First-principles data

- amorphous InGaZnO4 of low density (4.75 g/cm³): r2SCAN (remark: a learned potential made the glass) mean coordination number of O 3.27